| Formula | Space group | Case | Functional | Remark | Result |
|---|---|---|---|---|---|
| carbon bisulfide | No. 64 | under biaxial strain of +4.5% in the (010) plane, other dimensions fixed | LDA | doubtful: it relaxed to a cell whose proportions differ from the given one's by over 8% | mean biaxial stress (tension positive) 0.833 GPa |
| C2I4O2Pt2 | No. 15 | ε_biax = +0.8% in the (010) plane | rev-vdW-DF2 | doubtful | electron effective mass m* 2.22 m₀ |
| Na2LiPSe4 | I-4 | - | HSE06 | - | enthalpy of formation -0.86 eV atom⁻¹ |
| monoclinic ScOF | P21/c | -1% biaxial strain in the (001) plane | PBEsol | doubtful | hole effective mass m_h* harmonically averaged over directions 1.885 m₀ |
| Al5Ni3Pt2 | No. 12 | - | HSE06 | - | density of electronic states g(E) within roughly 0.2 eV on either side of the Fermi level 0.282 states/eV per atom |
| Pb2AlNbO6 | Fm-3m | +1.2% uniaxial strain along [110] | HSE06 | - | calculated band gap E_g 3.59 eV |
| CrFe5Ga2 | No. 139 | - | r2SCAN | doubtful: it relaxed to a cell whose proportions differ from the given one's by over 8% | lowest zone-centre optic mode frequency (negative when imaginary) 116.4 cm^-1 |
| C6H5FN2S2 | No. 14 | - | DD-r2SCANH | - | calculated min. direct gap 5.401 eV |
| Ag2O4SiZn | No. 7 | ε_biax = -1.6% in the (001) plane | PBEsol | - | calculated min. direct gap 0.699 eV |
| Ga2O4V | No. 74 | - | PBEsol+DMFT | - | maximum PM-phase persistent d-shell moment 2.908 μB; max. d-shell μ_inst 2.992 μB |
| MoSi2W3 | No. 42 | - | PBEsol | - | enthalpy of formation -0.24 eV atom⁻¹ |
| F6LiNRb2 | No. 225 | - | r2SCAN | - | volume 12.9 Å^3/atom |
| Al2GeP4Sn | No. 38 | 0% unlike-species pairs, Amm2 ordering | OFR2 | - | density of electronic states g(E) within roughly 0.4 eV on either side of the Fermi level 0.170 states/eV per atom |
| BiCuSn | No. 166 | P = 6 GPa | HSE06 | - | calculated band gap E_g 0.00 eV |
| antiferrodistortive strontium titanium trioxide | - | - | PBEsol | doubtful | lowest zone-centre optic mode frequency (negative when imaginary) -48.98 cm^-1 |
| Ca2S6SnZr | No. 14 | ε_biax = +0.8% in the (001) plane | r2SCAN | - | unit cell dimension a 6.638 Å; cell length b 7.091 Å; lattice parameter c 11.60 Å; D_calc 3.563 g cm⁻³; average nearest-neighbor distance 2.609 Å; shortest Zr–neighbor distance in the first coordination shell 2.554 Å |